Formula & Case & Theory & Remark & Isotropic hyperfine parameter A_iso of ¹⁴N [MHz] & Dipolar hyperfine coupling T of ¹⁴N (A∥ = A_iso + 2T) [MHz] \\
\hline
β-trisilicon tetranitride & Fe at the Si position (FeSi), charge 0, spin 2, about Cs symmetry, nucleus: N with 2 Si at 1.70 to 1.71 Å and 1 Fe at 1.86 Å, 1.86 Å from the atom with the most spin, mean of 2 alike & r²SCAN on HSE06 geometries & the ground state is unsure; in a test radical the isotropic part was over 25% off the all-electron value & 6.98 & 1.40 \\